First-principles data

Task: estimate the r²SCAN with HSE06 band edges result for an As interstitial (Asᵢ) in CuPt-ordered Ga₂AsP (in the growth environment that most promotes this defect).
Answer: charge-state +1 formation energy (EF at the VB maximum) 3.02 eV, charge-state 0 formation energy (EF at the VB maximum) 3.86 eV and charge-state -1 formation energy (EF at the VB maximum) 4.88 eV

Task: estimate the r2SCAN meta-GGA result for the (021) Y₂Mg surface (space group Cmcm, orthorhombic) (outermost layer Mg, subsurface Y).
Answer: tensile surface stress τ averaged over in-plane directions 1.2 N/m